CTAS (Ca<sub>3</sub>Al<sub>3</sub>Si<sub>2</sub>TaO<sub>14</sub>) by GGA-PBEsol -> cell volume per atom 12 Å³ per atom
rhombohedral Sc<sub>2</sub>Au<sub>3</sub>In<sub>2</sub> (R-3m, rhombohedral) by MACE-MPA-0 (machine-learned potential) -> cell volume per atom 22 Å³ per atom
SnS2 (I-42d) by LDA (remark: doubtful: it relaxed to a cell whose proportions differ from the given one's by over 8%) -> cell volume per atom 25 Å³ per atom
monoclinic SiWO<sub>5</sub> (C2/c, monoclinic) by GGA-PBEsol -> K<sub>0</sub> 79 GPa
Ru2Al3 (I4/mmm), -4.5% biaxial strain in the (110) plane, other dimensions held by AM05 -> theoretical VBM–CBM gap 0.0 eV
hexagonal Ti<sub>2</sub>NbC<sub>2</sub>Si (P6<sub>3</sub>mc, hexagonal) by GGA-PBEsol -> ρ(300 K) 17 uOhm cm
rhombohedral YCd<sub>2</sub>AsO<sub>6</sub> (R3, rhombohedral) by LDA -> cell volume per atom 12 Å³ per atom
orthorhombic LiMgTlO<sub>3</sub> (Imm2, orthorhombic) by r²SCAN -> cell volume per atom 11 Å³ per atom
tetragonal Y<sub>2</sub>LaInO (P4/mmm, tetragonal) by SevenNet-l3i5 (machine-learned potential) (remark: without LO-TO splitting) -> highest-frequency Γ mode without LO–TO splitting 319 cm⁻¹
B3N2As (P3m1) by WC -> electronic DOS in a window of about ±0.2 eV centered on the Fermi energy 0.083 states/eV per atom
tetragonal Cu<sub>2</sub>SnGeP<sub>4</sub> (I-4, tetragonal) by r²SCAN -> crystallographic density D<sub>x</sub> 4.641 g/cm^3, average nearest-neighbour interatomic distance 2.301 Å, cell parameter a 5.414 Å, cell parameter along the c axis 10.80 Å, average nearest-neighbor distance at the 4-coordinate Cu site 2.259 Å
alpha-oxygen (O) by r²SCAN+D3(BJ) -> lowest optical-branch frequency at the BZ center (negative for an imaginary mode) 32.90 cm⁻¹
orthorhombic In<sub>2</sub>Ga<sub>3</sub>AlP<sub>6</sub> (Pmm2, orthorhombic) by GFN1-xTB (tight binding) -> G<sub>H</sub> 34.70 GPa, VRH Young's modulus 89.67 GPa, Poisson's ratio (Voigt–Reuss–Hill average) 0.292, empirical-model Hv 5.240 GPa, polycrystalline longitudinal sound velocity 5.518 km s⁻¹, v<sub>t</sub> (polycrystal) 2.991 km s⁻¹
CuAu-ordered InGaP2 (P-4m2), +0.5% uniaxial strain along [001] by r²SCAN -> average transverse strain -0.165 %
tetragonal InGa<sub>2</sub>P<sub>3</sub> (I-4m2, tetragonal), -2.4% biaxial strain in the (001) plane by LDA -> theoretical VBM–CBM gap 1.1 eV
Ga2Se2S3 (C2/m) by MACE-MPA-0+D3(BJ) (machine-learned potential) -> cell volume per atom 23 Å³ per atom